First-principles data

## Mo2Cr2CN3 (P3m1), W substituting for Mo (next to 3 C and 3 N), 25% W
GGA-PBE results
DOS near E_F (about ±0.4 eV): 0.514 states/eV per atom

## CrN (I4/mmm), point defect O(N), 1 of 16 replaced
vdW-DF results
remark: doubtful
DOS near E_F (about ±0.4 eV): 0.431 states/eV per atom
spin polarization around the Fermi energy: 3.02 %

## Zr3CN2 (P-3m1)
GGA-PBE results
DOS near E_F (about ±0.4 eV): 0.299 states/eV per atom

## Al4CuPt3 (R3), point defect Au(Cu), 1 of 4 replaced
GGA-PBEsol results
remark: doubtful
DOS near E_F (about ±0.4 eV): 0.220 states/eV per atom

## Cu3Au-type Rh3Hf, point defect Hf(Rh)^{0}, calculated in a cell of 32 atoms
r²SCAN results
DOS near E_F (about ±0.4 eV): 0.769 states/eV per atom

## MoReS4, neutral Re vacancy in a sheet, 36-atom cell
GGA-PBE results
DOS near E_F (about ±0.4 eV): 0.177 states/eV per atom

## Ba5Ge3 (P4/ncc), neutral Ge vacancy (next to 1 Ge), 32-atom cell
rev-vdW-DF2 results
DOS near E_F (about ±0.4 eV): 0.618 states/eV per atom

## Sn2Si2CGe3 (Pmm2), point defect Ga(Sn) (next to 2 C), 25% Ga doping
MS2 results
DOS near E_F (about ±0.4 eV): 0.148 states/eV per atom

## ordered W0.5Mo0.5Si2 (Cmmm)
revPBE results
DOS near E_F (about ±0.4 eV): 0.129 states/eV per atom

## TiHf2Si6 (C222), neutral Si-on-Ti antisite, 36-atom cell
GGA-PBEsol results
DOS near E_F (about ±0.4 eV): 0.356 states/eV per atom

## Al5Mo (R-3c)
r²SCAN results
DOS near E_F (about ±0.4 eV): 0.228 states/eV per atom

## NiNb4Si (P4/mcc), point defect Pt(Ni), 1 of 4 replaced
RPBE results
DOS near E_F (about ±0.4 eV): 0.852 states/eV per atom